Calculated properties

TaV3Si2C2 in P3m1, no. 156
functional: WC
electronic density of states near the Fermi level (within about 0.2 eV): 0.476 states/eV per atom

ScRhIr2 in P4/mmm, no. 123
functional: PBEsol+SOC
electronic density of states near the Fermi level (within about 0.2 eV): 1.008 states/eV per atom

1T-niobium ditelluride in P-3m1, no. 164, [1-100] axis strained by -1.5%, remaining dimensions unchanged
functional: rVV10
electronic density of states near the Fermi level (within about 0.2 eV): 0.713 states/eV per atom
average v_F: 4.164 10⁵ m/s
strain energy per atom: 1.878 meV atom⁻¹
uniaxial stress σ (positive in tension): -1.506 GPa

GeSiC in P3m1, no. 156, -2% uniaxial deformation along [0001]
functional: PBEsol
electronic density of states near the Fermi level (within about 0.2 eV): 0.195 states/eV per atom
uniaxial stress σ (positive in tension): -4.654 GPa

RuCu in Pmma, no. 51
functional: r2SCAN+rVV10
remark: doubtful
electronic density of states near the Fermi level (within about 0.2 eV): 0.893 states/eV per atom
average v_F: 3.147 10⁵ m/s

SrPt3Cu2 in P6/mmm, no. 191
functional: HSE12s+SOC
remark: doubtful
electronic density of states near the Fermi level (within about 0.2 eV): 0.255 states/eV per atom

V4GaGe in P4/mmm, no. 123
functional: r²SCAN
electronic density of states near the Fermi level (within about 0.2 eV): 0.708 states/eV per atom
orientationally averaged unscreened plasma frequency: 3.111 eV
ab-plane unscreened plasma frequency: 3.490 eV
intraband plasma energy for polarisation parallel to the c axis: 2.162 eV
⟨ρλ⟩ (orientational average): 15.79 10⁻¹⁶ Ω m²
basal-plane ρλ: 12.55 10⁻¹⁶ Ω m²

AlAu3 in Pm-3m
functional: GW (G₀W₀@PBEsol)
electronic density of states near the Fermi level (within about 0.2 eV): 0.317 states/eV per atom
average v_F: 11.41 10⁵ m/s

Zr2BC in Amm2
functional: LDA
electronic density of states near the Fermi level (within about 0.2 eV): 0.467 states/eV per atom
average v_F: 3.942 10⁵ m/s

Ag in Fm-3m, +2% uniaxial strain along [110], other dimensions held
functional: WC
electronic density of states near the Fermi level (within about 0.2 eV): 0.262 states/eV per atom
average v_F: 14.39 10⁵ m/s
orientationally averaged unscreened plasma frequency: 9.219 eV
⟨ρλ⟩ (orientational average): 8.495 10⁻¹⁶ Ω m²
strain energy per atom: 3.576 meV atom⁻¹
uniaxial stress σ (positive in tension): 3.264 GPa
measured: unstrained Ag (Fm-3m): plasma energy 9 eV (approximate, Drude plasma energy)

BaAuSi3 in I4mm
functional: LDA
electronic density of states near the Fermi level (within about 0.2 eV): 0.239 states/eV per atom

2Ha-tantalum diselenide, -1.6% uniaxial deformation along [1-100]
functional: HSE06+D3(BJ)
electronic density of states near the Fermi level (within about 0.2 eV): 0.629 states/eV per atom
strain energy per atom: 2.502 meV atom⁻¹
uniaxial stress σ (positive in tension): -2.516 GPa